Simulation summary

crystal, symmetry, method, remark, mixing energy relative to AuCuIn2Te4 and AuAgIn2Te4 in the I-42m structure [meV atom⁻¹]
Au2CuAgIn4Te8, Amm2, r²SCAN0, doubtful: it includes the strain energy of another functional's geometry, 2.689